At the HSE06 hybrid DFT level, Ba2SnP2 in P21/c shows a theoretical direct band gap of 0.81 eV, a theoretical SOC-corrected band gap of 0.78 eV and a theoretical lowest direct energy gap with spin–orbit effects of 0.80 eV.
At the r2SCAN+rVV10 level, K2Zn2AsP in P-6m2 shows a mean K Bader volume of 21.3 Å3, a mean Zn Bader volume of 19.1 Å3, a mean As Bader volume of 34.4 Å3 and a mean P Bader volume of 33.2 Å3.
At the r2SCAN+U+rVV10 level, CsSrCrCl6 in P312 shows an effective DOS Nv (T = 300 K) of 9.4e+20 cm^-3, a VB1–VB2 splitting in the spin channel of the VBM of 0.00 eV and a ΔE to VB top of opposite spin of 0.19 eV.
At the r2SCAN meta-GGA level, Ta2Nb7 in C2/m shows an elastic stiffness constant C46 of 16.2 GPa.
According to r2SCAN meta-GGA, Ru2RhAl3 in P4/mmm has a formation energy of -0.89 eV per atom.
At the r2SCAN meta-GGA level, LiMnAlH6 in P21/c shows an electron effective mass mn* (density of states) of 6.6 m₀, a Nc at 300 K of 4.2e+20 cm^-3, a CB1–CB2 separation within the CBM spin channel of 0.00 eV, an effective mass of holes of 15 m₀, a hole density-of-states effective mass of 14 m₀ and an effective DOS Nv (T = 300 K) of 1.3e+21 cm^-3.
At the r2SCAN meta-GGA level, Mg3Ag2Ga9 in Immm shows an average Mg Bader charge of 1.57 e, an average Ag Bader charge of -0.53 e and an average Ga Bader charge of -0.40 e.
At the HSE06 hybrid DFT level, Rb2TcClF5 in I4mm shows a theoretical direct band gap of 4.25 eV.